Simulation summary

| Crystal | Symmetry | System | Theory | Remark | Result |
|---|---|---|---|---|---|
| monoclinic ZnGaInO₄ | P2/m | Ga interstitial (Gaᵢ), Ga and Zn ordered in rows, charge +2, spin 1/2, about Cs symmetry, nucleus: In with 4 O at 2.07 to 2.12 Å, 2 Ga at 2.47 to 2.92 Å and 2 Zn at 2.89 Å, part of the defect and with the most spin | DD-PBE0 on HSE06 geometries | this charge is never the stable one | indium-115 quadrupole coupling constant eQV_zz/h -150 MHz; spin-up minus spin-down electron count in the atom's Voronoi cell 0.210 electrons |
| bixbyite In₂O₃ | - | O vacancy defect (v_{O}), charge +1, spin 1/2, about C1 symmetry, nucleus: In with 5 O at 2.10 to 2.18 Å, 4.12 Å from the atom with the most spin | HSE | probably depends on the cell's size | indium-115 quadrupole coupling constant eQV_zz/h 310 MHz; asymmetry of the EFG tensor 0.13; spin-up minus spin-down electron count in the atom's Voronoi cell 0.067 electrons; local s-channel spin population (PAW-sphere projection) 0.015 electrons; p-orbital spin population in the atom's PAW sphere 0.005 electrons; atomic d spin population ρ_d (PAW sphere) 0.003 electrons |